HNMe2 adsorbed on Ir(111), with a quarter layer of O in fcc hollows (2×2), coverage 0.98 per nm², intact by r2SCAN+rVV10 (remark: not checked against measurements) → binding energy to the surface (negative if bound) -1.84 eV
β-silicon nitride, C substitutional on Si paired with a Ge substitutional on Si (CSi–GeSi), charge 0, Cs symmetry, atom: the defect's C, with 4 N as neighbours by r²SCAN → largest eigenvalue of the on-site force-constant matrix (all other atoms held fixed) 27.6 eV/Å², on-site force constant along the intermediate principal axis (all other atoms fixed) 27.0 eV/Å², on-site force constant along the softest direction (all other atoms fixed) 23.9 eV/Å²
wurtzite gallium nitride, missing Ga atom paired with H at an interstitial site (v_Ga–H_i), ground-state configuration in each charge state by HSE (remark: not checked against measurements) → ΔE^f (q = -1, E_F = E_v, hydrostatic, ΔV/V_0 = -1.5%) 37 meV, ΔE^f (q = -1, E_F = E_v, hydrostatic, ΔV/V_0 = +1.5%) -54 meV, formation enthalpy change of the defect in charge state -1 with -2% equibiaxial strain in the (001) plane, Fermi energy at the valence-band edge -70 meV, formation enthalpy change of the defect in charge state -1 with +2% equibiaxial strain in the (001) plane, Fermi energy at the valence-band edge -217 meV, formation enthalpy change of the defect in charge state -1 with uniaxial loading along [100] to -1% strain, preferred orientation, Fermi energy at the valence-band edge -48 meV, formation enthalpy change of the defect in charge state -1 with uniaxial loading along [100] to +1% strain, preferred orientation, Fermi energy at the valence-band edge -46 meV
amorphous Ga-Zn oxide (Ga:Zn = 5:1), Ga atom (neighbours O at 1.82, 1.90, 1.91 and 1.92 Å; nearest metal Ga at 3.04 Å; 1.59 Å from the defect) at an O vacancy (charge +1; the missing O was bonded to 3 Ga; nearest metals Ga at 1.6 Å, Ga at 2.0 Å, Ga at 2.1 Å, Zn at 3.1 Å and Ga at 3.1 Å) by HSE06 on r2SCAN geometries (remark: not checked against measurements; a learned potential made the glass; this method's Ga and In couplings were 30 to 70% too small in two measured radicals; the isotropic part lacks core polarization; this form is never the stable one in HSE06) → ⁶⁹Ga isotropic hyperfine coupling constant 121 MHz, principal ⁶⁹Ga hyperfine coupling constant of smallest magnitude 110 MHz, principal value of A(⁶⁹Ga) with the second-largest magnitude 112 MHz, ⁶⁹Ga hyperfine principal value (largest in magnitude) 142 MHz
ligand-exchange equilibrium [GeF3(OH)(H2O)2] + HF ⇌ [GeF4(H2O)2] + H2O in water by PBE0-D3(BJ)/SMD//B3LYP-D4 with no outer waters (remark: not checked against measurements, and ωB97M-V/SMD's mean absolute error on binding constants is 8.1 log units) → decimal logarithm of the equilibrium constant K at 25 °C 6.2
anatase-structured TiO2, (112) film, +1% epitaxial strain, C2/c phase, ideal anatase axes, a ≤ b by GGA-PBEsol (remark: the same calculation in r2SCAN+rVV10 missed its lab check; r2SCAN+rVV10 missed a lab check of how strain shifts anatase's soft mode) → frequency of the a-polarised soft phonon 219 cm⁻¹, soft-mode frequency (E ∥ b) 219 cm⁻¹, soft-mode wavenumber along c 321 cm⁻¹, relative contribution of the soft mode to the lattice dielectric constant along a 0.44, proportion of the ionic dielectric response along b arising from the soft phonon 0.44, fraction of the c-axis ionic permittivity due to the soft mode 0.99
amorphous InGaZnO4 (cooled at 270 K/ps), O atom (bonded to 1 In, 1 Ga and 2 Zn at 1.86 to 2.31 Å), defect-free, quenched sample 8 by HSE06 on r2SCAN geometries (remark: such values missed their lab check; a learned potential made the glass) → nuclear quadrupole coupling constant C_Q of ¹⁷O -3.32 MHz
CH3CH(CH3)CH(CH3)CH3 adsorbed on the Ru(10-15) surface by optB88-vdW//rev-vdW-DF2 (remark: the same calculation in rev-vdW-DF2 missed its lab check on binding energies) → harmonic free energy of adsorption at 10 Pa and 200 °C 0.25 eV, harmonic free energy of adsorption at 10 Pa and 300 °C 0.50 eV, harmonic free energy of adsorption at 10 Pa and 400 °C 0.75 eV
silicon dangling bond with three silicon back bonds near the interface of HfO2 on SiO2/Si(001), 0.6 Å into the Si from interface 4, the lower (001) face of Si against SiO2, total charge 0, reaction: Si• + NH3 → Si-NH2 + H by HSE (remark: one path at one site in one model; the bonds that change differ from those named; the released atom ends up bonded, not free; the products have a lower arrangement; not checked against measurements) → final-state energy on the reaction path, measured from the unreacted neutral dangling bond and isolated NH3 1.10 eV
CuNi2Ti in Pmmn, No. 59, cell chosen so that a < b by RPBE (remark: not checked against measurements) → specific Sharvin conductance, (001) plane 0.440 ×10¹⁵ S/m², specific Sharvin conductance, (100) plane 0.768 ×10¹⁵ S/m², specific Sharvin conductance, (010) plane 0.722 ×10¹⁵ S/m², specific Sharvin conductance, (110) plane 0.702 ×10¹⁵ S/m², specific Sharvin conductance, (101) plane 0.624 ×10¹⁵ S/m², specific Sharvin conductance, (011) plane 0.551 ×10¹⁵ S/m²
wurtzite AlN alloyed with Zn and Ti at 16.7% and 16.7% of the cation sites, respectively, (0001) film, ε_xx = ε_yy = +2%, single SQS cell (Al32Zn8Ti8N48), single ferroelectric domain by r2SCAN+rVV10 → frozen-ion piezoelectric constant e33 -0.59 C/m², piezoelectric tensor component e33, internal-displacement contribution 2.82 C/m², clamped-ion elastic constant C33 388 GPa
gas-phase dissociative ionization e⁻ + Zn(iPr)2 → Zn(iPr) + iPr⁺ + 2 e⁻ by r2SCAN-D4//ωB97X-D3(BJ) (remark: not checked against measurements) → thermochemical threshold at 0 K 9.67 eV
the gas-phase ligand exchange ScBr3 + Al(CH3)3 → Sc(CH3)Br2 + Al(CH3)2Br by collision-limit rate theory on PBE0-D3(BJ)//ωB97X-D3(BJ) (remark: not checked against measurements; no saddle was found, and the real rate may be far lower; the pair may be trapped as a complex) → base-10 logarithm of an upper limit to the limiting high-pressure rate constant k_∞ in cm³ molecule⁻¹ s⁻¹ at 100 °C -14.4, base-10 logarithm of an upper limit to the limiting high-pressure rate constant k_∞ in cm³ molecule⁻¹ s⁻¹ at 200 °C -13.0, base-10 logarithm of an upper limit to the limiting high-pressure rate constant k_∞ in cm³ molecule⁻¹ s⁻¹ at 300 °C -12.1, base-10 logarithm of an upper limit to the limiting high-pressure rate constant k_∞ in cm³ molecule⁻¹ s⁻¹ at 400 °C -11.4
α-quartz SiO2(0001) with a silanol number of 9.7 OH/nm² (all geminal), etch step (*O)SiF3 + H2(g) → *OH + SiHF3(g) (H2 breaking the last Si-O back bond; once the site has reacted with 1 HF), simulation box with 1.44 nm² in-plane area by HSE06-D3(BJ)//r2SCAN+rVV10 → calculated E_g of the thin slab before reaction, surface states included 7.45 eV, position of the slab's highest filled level prior to reaction, with the vacuum level set to zero -9.12 eV, slab LUMO energy vs. vacuum before the reaction step -1.66 eV, calculated band gap E_g of the thin slab after reaction (surface states included, any gas-phase product removed) 7.42 eV, slab HOMO energy vs. vacuum after reaction, with any gas-phase product removed -9.07 eV, bottom of the slab's unoccupied states relative to vacuum at the end of the step, with any evolved gas removed -1.65 eV
amorphous InGaZnO_x (In/Ga/Zn molar ratio 5/1/6), O atom (of a hydroxyl; neighbours In at 2.23 Å (which has 6 O), Zn at 2.29 Å (4 O), In at 2.34 Å (6 O); H at 0.981 Å; 0.98 Å from the defect) at interstitial H (charge -1; as a hydroxyl; nearest metals In at 2.6 Å, In at 2.7 Å, In at 2.7 Å, Zn at 2.8 Å and Ga at 2.9 Å) by LAK on r2SCAN geometries (remark: such values missed their lab check; a learned potential made the glass; metals trap two of the electrons, and in HSE06 such forms are almost never as stable as charge +1; includes a lasting rearrangement of the glass) → nuclear quadrupole coupling constant C_Q of ¹⁷O -5.02 MHz, quadrupolar asymmetry parameter η_Q 0.31
rock-salt magnesium oxide, N substitutional on O (NO), charge-neutral, 1 unpaired spin by r²SCAN → N–Mg interatomic distance (6 closest Mg neighbours) 2.13 angstrom, N–Mg stretching force constant for the 6 nearest Mg neighbors 3.1 eV/Å²
amorphous InGaZnO_x (In/Ga/Zn molar ratio 2/1/1), Zn atom (bonded to 4 O; 3.98 Å from the defect) at interstitial H (charge -1; as H on metal; nearest metals Ga at 1.7 Å, Ga at 1.7 Å, Ga at 2.8 Å, Ga at 3.1 Å and Zn at 3.3 Å) by r²SCAN (remark: such values missed their lab check; a learned potential made the glass; usually not the lowest form at this charge) → C_Q(⁶⁷Zn) 26.3 MHz, quadrupolar asymmetry parameter η_Q 0.27
TaN in P-6m2, free-standing 1.01 nm thick (0001) film, 7 atomic layers, both faces Ta-terminated by r²SCAN (remark: magnetic here, unlike the bulk, perhaps spuriously; functionals differ widely on its moments; another spin state competes) → DOS at E_F 0.352 states/(eV atom)
tetragonal germanium dioxide, Zn substitutional on Ge (ZnGe), ground-state configuration in each charge state by r²SCAN (remark: not checked against measurements) → algebraically smallest eigenvalue of P_ij, the elastic dipole tensor, in the -2 charge state with E_F at the valence-band edge (positive if the crystal expands) 7.1 eV, intermediate principal value of the elastic dipole tensor (positive = expansive) for charge state -2, Fermi level at the VBM 13.6 eV, largest principal elastic dipole component, q = -2, Fermi level referenced to and set at the VBM (positive sign for lattice dilation) 15.9 eV
reaction Si3H8* → SiH3SiH2SiH2* + H* on Si-terminated ZrSi2(021) (axes c < a < b) by RPBE//rev-vdW-DF2 → E_TS relative to the gas-phase reactant 0.60 eV
reaction Rh(CH2CHCH2)(CO)2(g) + 17/2 O3(g) → Rh(s) + 5 CO2(g) + 2 H2(g) + 17/2 O2(g) + 1/2 H2O(g) by ωB97M-V with measured sublimation enthalpies (remark: this method missed its lab check) → ΔH(298 K) of reaction -35.64 eV
the gas-phase reaction InH2F → InH + HF by transition-state theory on r2SCAN-D4//PBE0-D3(BJ) (remark: not checked against measurements) → log10 of the high-pressure-limit rate constant in s⁻¹ at 200 °C -4.6, log10 of the high-pressure-limit rate constant in s⁻¹ at 300 °C -1.4, log10 of the high-pressure-limit rate constant in s⁻¹ at 400 °C 0.8
polar o-phase (Pca21) HfO2 (011) film with 8 layers of metal ions and vacuum on both sides, bulk P ∥ c, 1 × [substitutional N_O on the +P face, H⁺(ads) on the −P face] per 37 Å² cell by one-shot HSE06 on r2SCAN+rVV10 orbitals and geometries (remark: not checked against measurements; sensitive to the arrangement of H; the k-mesh can miss a band edge) → ionization energy at the positive polar face 6.61 eV, ionisation energy at the polarisation's negative face 6.32 eV, electron affinity χ of the positively poled surface 1.53 eV, P− surface electron affinity 1.23 eV, calculated bandgap energy (counting any surface states) 5.08 eV
AsO⁺ + Br + 2e⁻ channel in electron ionization of gaseous AsOBr by PBE0-D3(BJ)//ωB97X-D3(BJ) (remark: not checked against measurements) → thermochemical threshold at 0 K 11.43 eV